Computed values

Compound & Symmetry & Case & Method & Remark & Result \\
\hline
CdHg4SSeTe3 & Cm & - & r2SCAN meta-GGA & - & largest normal-mode wavenumber at the simulation cell's Brillouin-zone center 227.8 cm⁻¹; mixing energy relative to Cd$_{5}$SSeTe$_{3}$ and Hg$_{5}$SSeTe$_{3}$ in the Cm structure -11.10 meV/atom \\
hexagonal Nb$_{2}$CSb & P6$_{3}$/mmc & cell parameters taken from Hf$_{2}$CSb & AM05 & - & density of states within about 0.2 eV of the Fermi energy 0.698 states/eV per atom \\
tetragonal TiSi & P4/mmm & - & r2SCAN meta-GGA & - & average v$_{F}$ 5.300 10⁵ m/s \\
orthorhombic LaInSe$_{2}$ & Pmn2$_{1}$ & - & r2SCAN meta-GGA & - & E$_{f}$ -1.58 eV atom⁻¹ \\
AgGaTe2 & I-42d & +3% biaxial strain in the (110) plane, other dimensions held & HSE06 hybrid DFT & - & mean NN distance 2.722 Å; d$_{min}$(Te–first shell) 2.680 Å; longest Te–neighbour distance in the first coordination sphere 2.880 Å \\
tetragonal HfPtCuSi$_{2}$ & I$\bar{4}$m2 & - & TM & - & computed band gap 0.00 eV \\
tetragonal Cs$_{2}$ZnF$_{5}$ & P4/mmm & -2% biaxial strain parallel to (001) & MACE-MPA-0 (machine-learned potential) & - & frequency of the lowest Γ-point optical mode (negative values denote imaginary frequencies) -44.53 cm⁻¹ \\
triclinic CaMg$_{3}$Bi$_{2}$N$_{6}$ & P1 & - & DFT (PBEsol) & without LO-TO splitting & highest phonon wavenumber at q = 0 (without LO–TO splitting) 651 cm⁻¹ \\
tetragonal Pb$_{3}$S$_{2}$Se & I4/mmm & at a pressure of 1 GPa & HSE06 hybrid DFT & - & cell volume per atom 27.0 Å³ per atom \\
VMoTaO6 & P42nm & - & MS0 & not the ground state; doubtful: the run may have ended in a false, metastable or unconverged electronic or spin state & density of states within about 0.4 eV of the Fermi energy 0.313 states/eV per atom; spin polarisation in the vicinity of the Fermi level 9.23 %; maximum local spin moment 1.772 Bohr magnetons \\
orthorhombic Al$_{3}$As$_{2}$P & Imm2 & - & HSE06 hybrid DFT & - & computed direct gap E$_{g}$,dir 2.318 eV \\
rhombohedral LaOsH$_{6}$ & R$\bar{3}$m & - & DFT (PBEsol) & doubtful: the result may have an error that comes from the set-up or the analysis & maximum local spin moment 0.290 Bohr magnetons \\